Calculated properties

- V7Co6 (10-11) (#166), 4.0 Å film: vdW-DF2 average DOS within approximately ±0.2 eV of the Fermi level 1.826 states/eV per atom
- ordered Cd0.875Zn0.125S (#44), neutral S vacancy defect (Vac_S) (next to 5 Cd and 1 Zn), 32-atom cell, from the pure elements: PET-OMat-S (machine-learned potential) energy of formation 1.61 eV
- Hf2Se3 (010) (#15), 16.7 Å film: LDA (remark: doubtful: it includes the strain energy of another functional's geometry) surface energy 0.81 J/m^2
- Sc4Pd2AuIn (11-20) (#166), 9.5 Å film: r²SCAN nearest-neighbor distance averaged over all atoms 2.753 Å, slab thickness between the outermost nuclei 7.575 Å, shortest interatomic distance 2.622 Å
- NaMgAsO4 (#82), Si replacing As (Si_As), 1 in 5: HSE (remark: doubtful: it includes the strain energy of another functional's geometry) substitution energy E_sub -1.76 eV
- TeSe2 (#166): optPBE-vdW (remark: doubtful: the gap is so narrow that the bands may be crossed or inverted) calculated direct gap Eg,dir 0.045 eV
- MgHgSn2P4 (#82), In replacing Sn (In_Sn) (site 2 of 2), 1 in 8: PBEsol+D3 calculated widest DOS gap near the Fermi level EF 0.639 eV, calculated HOMO-LUMO energy gap ΔEHL 0.000 eV
- Pt2NiAgCu8 (#10), neutral Cu-on-Pt antisite defect (Cu_Pt), 24-atom cell: r²SCAN mean radial shift ⟨Δr⟩ of the defect's first neighbours (negative if inward) -0.033 Å, largest host-atom relaxation distance 0.065 Å
- NiAu2In (#139): r²SCAN volume per atom 16.4 Å^3/atom
- Rh2Zn4GeSi (11-20) (#187), 4.1 Å film: r²SCAN average DOS within approximately ±0.2 eV of the Fermi level 0.604 states/eV per atom
- Mg4MnPd5 (110) (#123), 6.4 Å film: SevenNet-l3i5 (machine-learned potential) (remark: not the ground state) surface energy 1.06 J/m^2
- Sc3HfC2Sb2 (#156): N12 average DOS within approximately ±0.2 eV of the Fermi level 0.470 states/eV per atom
- Mn2Fe3Pd (010) (#12), 7.0 Å film: HSE (remark: doubtful) work function Φ 4.07 eV
- V4InAlC2 (#187), neutral In-on-Al antisite defect (In_Al), 32-atom cell, from the pure elements: GGA-PBEsol energy of formation 0.61 eV
- Sr2AuN (R-3m), (11-20) surface, 3.8 Å film: HSE electron affinity χ 1.69 eV
- Mg4MnNi7 (#35), close pair: r²SCAN average DOS within approximately ±0.4 eV of the Fermi level 0.784 states/eV per atom, largest local magnetic moment (spin contribution) 3.499 μB, pair interaction energy (negative = attractive) 0.218 eV
- Sn5Ge4Si3 (#156), Pb replacing Si (Pb_Si) (next to 3 Ge and 1 Sn), 1 in 9: LDA calculated HOMO-LUMO energy gap ΔEHL 0.000 eV
- Al3PAs2 (#186), Se replacing As (Se_As) (site 1 of 2), 1 in 16: r²SCAN a-axis length 3.966 Å, c 19.47 Å, average distance from the impurity site to the 4 nearest atoms 2.538 Å, relative variation of the volume per atom 0.073 %
- Ti5WMn4 (110) (#123), 8.4 Å film: GGA-PBEsol average DOS within approximately ±0.2 eV of the Fermi level 1.158 states/eV per atom, spin polarisation near the Fermi level -23.69 %, largest local magnetic moment (spin contribution) 1.929 μB
- Ti2CoIn (100) (#12), 18.5 Å film: r²SCAN average DOS within approximately ±0.2 eV of the Fermi level 0.799 states/eV per atom
- Nb4AuSiC2 (#187), P replacing C (P_C), 1 in 8: r²SCAN substitution energy E_sub 0.93 eV
- Ni4Au2Sn7 (C2/m), (100) surface, 13.2 Å film: GGA-PBEsol work function Φ 4.54 eV
- La3W2N6 (I4/mmm), (101) surface, 3.9 Å film: GGA-PBEsol work function Φ 2.38 eV
- ScHfN (11-20) (#156), 8.0 Å film: r2SCAN+SOC (remark: doubtful: it includes the strain energy of another functional's geometry) surface energy 1.96 J/m^2
- Rh3NiGa2 (#164): GGA-PBEsol average DOS within approximately ±0.2 eV of the Fermi level 0.933 states/eV per atom, spin polarisation near the Fermi level -22.15 %, G_Hill 71.92 GPa, aggregate Young's modulus Y (VRH) 194.7 GPa, C11 358.7 GPa, C12 179.3 GPa
- Nb4VC2N3 (#156): r2SCAN+rVV10 average DOS within approximately ±0.4 eV of the Fermi level 0.477 states/eV per atom
- UCdO4 (Cmmm), neutral O vacancy (3-fold site), 24-atom cell, from the pure elements: MACE-MPA-0 (machine-learned potential) energy of formation 3.49 eV
- Ti3Ta2C4 (001) (#12), 13.0 Å film: HSE work function Φ 3.77 eV
- CaSb2O4 (C2/m), sheet, 1 layer: LDA electron affinity χ 2.37 eV
- Pt3SSe3Te2 (#8), neutral Pt vacancy defect (Vac_Pt) (next to 5 Se and 1 Te), 27-atom cell: rVV10 (remark: doubtful: the average over energy may be far from the value at the Fermi level itself, and can even change the other way) average DOS within approximately ±0.4 eV of the Fermi level 0.331 states/eV per atom
- ErSeO3Cl (Pnma), (010) surface, 10.4 Å film: HSEsol largest local magnetic moment (spin contribution) 2.956 μB
- ScIn4AlN6 (#156), Cd replacing In (Cd_In) (site 4 of 4), 1 in 16: TASK (remark: doubtful: the moment doesn't fit the electron count, so bands are partly filled on this k-mesh) total magnetization of the cell 0.750 μB, largest local magnetic moment (spin contribution) 0.182 μB